Simulation summary

DFT-r2SCAN gives hexagonal Ga₃Hf₃Zr₂ (P6₃/mcm, hexagonal) a Hf 5d PDOS at E_F (states/eV/Hf atom) of 0.83, a Zr 4d PDOS at E_F (states/eV/Zr atom) of 0.91, a Ga 4s PDOS at E_F (states/eV/Ga atom) of 0.007 and a Ga 4p PDOS at E_F (states/eV/Ga atom) of 0.12. DFT-r2SCAN predicts that hexagonal CuLuSi (P6₃/mmc, hexagonal) has a Lu 5d PDOS at E_F (states/eV/Lu atom) of 0.63, a Lu 4f PDOS at E_F (states/eV/Lu atom) of 0.002, a Cu 3d PDOS at E_F (states/eV/Cu atom) of 0.083 and a Si 3p PDOS at E_F (states/eV/Si atom) of 0.17. DFT-r2SCAN predicts that triclinic C₄Er₂Mn (P1̄, triclinic) has an Er 5d PDOS at E_F (states/eV/Er atom) of 0.21, a Mn 3d PDOS at E_F (states/eV/Mn atom) of 0.58 and a C 2p PDOS at E_F (states/eV/C atom) of 0.16. DFT-r2SCAN predicts that tetragonal GeMg₂Rh₄Ti (P4/mmm, tetragonal) has a Ti 3d PDOS at E_F (states/eV/Ti atom) of 0.51, a Rh 4d PDOS at E_F (states/eV/Rh atom) of 0.27, a Ge 4s PDOS at E_F (states/eV/Ge atom) of 0.014 and a Ge 4p PDOS at E_F (states/eV/Ge atom) of 0.19.